Calculated properties

| Crystal | Space group | System | Theory | Remark | Result |
|---|---|---|---|---|---|
| non-crystalline InGaZnO4 | - | O atom (bonded to 1 In and 3 Ga at 1.85 to 2.17 Å), defect-free, melt-quenched sample 5 | r2SCAN with semicore states | such values missed their lab check; a learned potential made the glass; the sign means little, as η is near 1 | quadrupole coupling C_Q of ¹⁷O -2.92 MHz |
| interstitially C-doped Σ17 (1 -5 5)/(-7 -1 1) asymmetric GB (61.9°) in CoSi2 (C1, fluorite) | - | MLIP stability rank 97/107 (rank 1 most stable), solute coverage 0.99 atoms/nm² | DFT (PBEsol) | not checked against measurements | segregation energy from its most stable site in bulk CoSi2 (negative if bound) 1.04 eV |
| amorphous SiO2 with 4.1 OH per nm² | - | MoO2Cl2 adsorbed on a full inhibitor layer of aniline (bound by aniline + OH* → C6H6N* + H2O; 3.4 per nm²), less one molecule per cell,, 1.45 nm² cell, gas at 10 Pa | transition-state theory on HSE06-D3(BJ)//r2SCAN+rVV10 | not checked against measurements; one patch of a glass that a learned potential made; the slab has a lower form; with estimated vibrations | log10 of the equilibrium fractional coverage by the intact molecule, ignoring reactions (400 °C) -8.2 |
| 4H-SiC | P63mc, hexagonal | phosphorus-vacancy pair (PSi–VC), 4H polytype, charge 0, spin 1/2, on the quasi-cubic site of C and the quasi-cubic site of Si, about Cs symmetry, nucleus: Si with 3 C at 1.89 to 1.98 Å, 3.01 Å from the atom with the most spin, mean of 2 alike | DD-PBE0 on HSE06 geometries | - | net spin on the atom (in its Voronoi cell) 0.094 electrons |
| O2 molecule at an interstitial site in amorphous InGaZnO with an In:Ga:Zn ratio of 2:1:3 | - | at a site beside a void where it rests at charge 0 as a triplet O2 molecule, with O bonded to Zn at 2.39 Å, and O bonded to Zn at 2.20 Å, Zn at 2.35 Å | HSE06 hybrid DFT | a learned potential made the glass; not checked against measurements, and a related check on crystals missed; one site in one model | transition level below conduction band (0/-2) 0.69 eV; transition level below conduction band (0/-1) 0.66 eV; transition level below conduction band (-1/-2) 0.73 eV |
| thermal ALD cycle RuF5 → purge → AlH(CH3)2 → purge for RuAl on the Al-terminated (100) surface of RuAl | - | doses: 10 Pa for 2 s then 100 Pa for 10 s, with 5 s purges | a mean-field microkinetic model on rev-vdW-DF2 (worse than guessing on published processes) | this model missed its lab check; saturation is unsure, as dense layers rebuild the surface; by-products leave only because the model's crowding weakens their binding; the cycles deposit an excess of the co-reactant's metal, off the film's composition; the amount may depend on the film's assumed reach; the co-reactant alone keeps depositing its own metal; the outcome rests on a by-product's vapour pressure, which is very unsure | net Al growth per cycle (400 °C) 120 atoms/nm²; net Ru growth per cycle (400 °C) 5.9 atoms/nm² |
| removal of OH from gaseous GeF2(OH)2 to leave GeF2(OH) | - | - | CCSD(T)//ωB97X-D3(BJ) | not checked against measurements | bond dissociation energy at 0 K 4.59 eV |
| NH2⁺ + ZrCl(NH2)2 + 2e⁻ fragmentation channel of gas-phase ZrCl(NH2)3 under electron impact | - | - | CCSD(T)//ωB97X-D3(BJ) | not checked against measurements | thermochemical threshold energy at 0 K 15.40 eV |
| Σ3 (112)[1-10] symmetric tilt CSL boundary in CsCl-type NiAl with Al substituted by Sn | - | Al-site substitution at the loosest site, GB area per solute 0.80 nm² | r2SCAN meta-GGA | not checked against measurements | segregation energy from a substitutional site in bulk NiAl (negative if bound) -0.32 eV |
| aqueous conversion of [Cu(NH2OH)(H2O)3]⁺ (roughly seesaw, singlet, ligand bound by 1 amine N, protonated at O on N) to [Cu(NH2OH)(H2O)2]⁺ (T-shaped, singlet, ligand bound by 1 amine N, protonated at O on N) | - | balanced by liquid water; ligand, in any protonation state: hydroxylamine | ωB97M-V/SMD//B3LYP-D4 with no outer waters | not checked against measurements | standard Gibbs energy change at 25 °C -5.0 kJ/mol |
| Ag/Ta(110) surface alloy with 0.25 ML Ag in the top layer | - | - | DFT (PBEsol) | the added element's arrangement is assumed | work function 4.51 eV |
| c-[C(C(CH2)2)CHCHC(CH3)CHCH]* + O* → c-[C(C(CH2)2)CCHC(CH3)CHCH]* + OH* on Ru(10-15) | - | - | r2SCAN+rVV10//rev-vdW-DF2 | not checked against measurements | reaction energy (each species adsorbed separately) 0.16 eV |